Calculated properties

We ran binary-encounter-Bethe (BEB) theory on G0W0 levels//ωB97X-D3(BJ) on gaseous SiH(CF3) (name: hydrido(trifluoromethyl)silicon) (remark: not checked against measurements) and found that its total cross section for ionization by electron impact at 100 eV is 8.58 Å², its total cross section for ionization by electron impact at 200 eV is 7.38 Å², its total cross section for ionization by electron impact at 500 eV is 4.66 Å² and its total cross section for ionization by electron impact at 1000 eV is 2.92 Å². When gaseous CH3CCl3 (name: 1,1,1-trichloroethane) is calculated with binary-encounter-Bethe (BEB) theory on G0W0 levels//ωB97X-D3(BJ) (remark: not checked against measurements), the total cross section for ionization by electron impact at 100 eV is 14.5 Å², the total cross section for ionization by electron impact at 200 eV is 11.2 Å², the total cross section for ionization by electron impact at 500 eV is 6.46 Å² and the total cross section for ionization by electron impact at 1000 eV is 3.88 Å². When gaseous In(OAc)3 (name: tris(acetato)indium) is calculated with binary-encounter-Bethe (BEB) theory on G0W0 levels//ωB97X-D3(BJ) (remark: not checked against measurements), the total cross section for ionization by electron impact at 100 eV is 27.0 Å², the total cross section for ionization by electron impact at 200 eV is 22.9 Å², the total cross section for ionization by electron impact at 500 eV is 14.3 Å² and the total cross section for ionization by electron impact at 1000 eV is 8.86 Å². When gaseous Nb(O)H3 (name: trihydridooxoniobium) is calculated with binary-encounter-Bethe (BEB) theory on G0W0 levels//ωB97X-D3(BJ) (remark: not checked against measurements), the total cross section for ionization by electron impact at 100 eV is 7.44 Å², the total cross section for ionization by electron impact at 200 eV is 6.00 Å², the total cross section for ionization by electron impact at 500 eV is 3.58 Å² and the total cross section for ionization by electron impact at 1000 eV is 2.19 Å². When gaseous PdCl2 (name: palladium dichloride) is calculated with binary-encounter-Bethe (BEB) theory on G0W0 levels//ωB97X-D3(BJ) (remark: not checked against measurements), the total cross section for ionization by electron impact at 100 eV is 12.1 Å², the total cross section for ionization by electron impact at 200 eV is 9.68 Å², the total cross section for ionization by electron impact at 500 eV is 5.76 Å² and the total cross section for ionization by electron impact at 1000 eV is 3.51 Å². When gaseous Ga(CH2tBu)Cl2 (name: dichloro(neopentyl)gallium) is calculated with binary-encounter-Bethe (BEB) theory on G0W0 levels//ωB97X-D3(BJ) (remark: not checked against measurements), the total cross section for ionization by electron impact at 100 eV is 22.8 Å², the total cross section for ionization by electron impact at 200 eV is 18.2 Å², the total cross section for ionization by electron impact at 500 eV is 10.8 Å² and the total cross section for ionization by electron impact at 1000 eV is 6.63 Å². We ran binary-encounter-Bethe (BEB) theory on G0W0 levels//ωB97X-D3(BJ) on gaseous ZnMe(O2CH) (name: (formato)(methyl)zinc) (remark: not checked against measurements) and found that its total cross section for ionization by electron impact at 100 eV is 10.8 Å², its total cross section for ionization by electron impact at 200 eV is 9.53 Å², its total cross section for ionization by electron impact at 500 eV is 6.23 Å² and its total cross section for ionization by electron impact at 1000 eV is 3.99 Å². When gaseous NMe (name: methylnitrogen) is calculated with binary-encounter-Bethe (BEB) theory on G0W0 levels//ωB97X-D3(BJ) (remark: not checked against measurements), the total cross section for ionization by electron impact at 100 eV is 4.74 Å², the total cross section for ionization by electron impact at 200 eV is 3.84 Å², the total cross section for ionization by electron impact at 500 eV is 2.29 Å² and the total cross section for ionization by electron impact at 1000 eV is 1.40 Å². When gaseous BCl3(AsH3) (name: (arsine)trichloroboron) is calculated with binary-encounter-Bethe (BEB) theory on G0W0 levels//ωB97X-D3(BJ) (remark: not checked against measurements), the total cross section for ionization by electron impact at 100 eV is 16.7 Å², the total cross section for ionization by electron impact at 200 eV is 12.6 Å², the total cross section for ionization by electron impact at 500 eV is 7.11 Å² and the total cross section for ionization by electron impact at 1000 eV is 4.23 Å². When gaseous SiH2FI (name: fluoroiodosilane) is calculated with binary-encounter-Bethe (BEB) theory on G0W0 levels//ωB97X-D3(BJ) (remark: not checked against measurements), the total cross section for ionization by electron impact at 100 eV is 9.26 Å², the total cross section for ionization by electron impact at 200 eV is 7.15 Å², the total cross section for ionization by electron impact at 500 eV is 4.12 Å² and the total cross section for ionization by electron impact at 1000 eV is 2.48 Å². When gaseous SiF3(dmp) (name: (3-dimethylaminopropyl)trifluorosilane) is calculated with binary-encounter-Bethe (BEB) theory on G0W0 levels//ωB97X-D3(BJ) (remark: not checked against measurements), the total cross section for ionization by electron impact at 100 eV is 21.4 Å², the total cross section for ionization by electron impact at 200 eV is 17.9 Å², the total cross section for ionization by electron impact at 500 eV is 10.9 Å² and the total cross section for ionization by electron impact at 1000 eV is 6.75 Å². We ran binary-encounter-Bethe (BEB) theory on G0W0 levels//ωB97X-D3(BJ) on gaseous SnCl3(OSiH3) (name: trichloro(siloxo)tin) (remark: not checked against measurements) and found that its total cross section for ionization by electron impact at 100 eV is 17.8 Å², its total cross section for ionization by electron impact at 200 eV is 13.8 Å², its total cross section for ionization by electron impact at 500 eV is 7.92 Å² and its total cross section for ionization by electron impact at 1000 eV is 4.75 Å². We ran binary-encounter-Bethe (BEB) theory on G0W0 levels//ωB97X-D3(BJ) on gaseous MgHCl (name: chlorohydridomagnesium) (remark: not checked against measurements) and found that its total cross section for ionization by electron impact at 100 eV is 6.37 Å², its total cross section for ionization by electron impact at 200 eV is 4.67 Å², its total cross section for ionization by electron impact at 500 eV is 2.57 Å² and its total cross section for ionization by electron impact at 1000 eV is 1.52 Å². We ran binary-encounter-Bethe (BEB) theory on G0W0 levels//ωB97X-D3(BJ) on gaseous GeH3(OMe) (name: methoxygermane) (remark: not checked against measurements) and found that its total cross section for ionization by electron impact at 100 eV is 9.02 Å², its total cross section for ionization by electron impact at 200 eV is 7.12 Å², its total cross section for ionization by electron impact at 500 eV is 4.15 Å² and its total cross section for ionization by electron impact at 1000 eV is 2.51 Å². We ran binary-encounter-Bethe (BEB) theory on G0W0 levels//ωB97X-D3(BJ) on gaseous HfCl3(OCH2CF3) (name: trichloro(2,2,2-trifluoroethoxo)hafnium) (remark: not checked against measurements) and found that its total cross section for ionization by electron impact at 100 eV is 21.9 Å², its total cross section for ionization by electron impact at 200 eV is 18.2 Å², its total cross section for ionization by electron impact at 500 eV is 11.1 Å² and its total cross section for ionization by electron impact at 1000 eV is 6.83 Å². When gaseous SiMe3F (name: fluorotrimethylsilane) is calculated with binary-encounter-Bethe (BEB) theory on G0W0 levels//ωB97X-D3(BJ) (remark: not checked against measurements), the total cross section for ionization by electron impact at 100 eV is 13.0 Å², the total cross section for ionization by electron impact at 200 eV is 10.5 Å², the total cross section for ionization by electron impact at 500 eV is 6.21 Å² and the total cross section for ionization by electron impact at 1000 eV is 3.78 Å².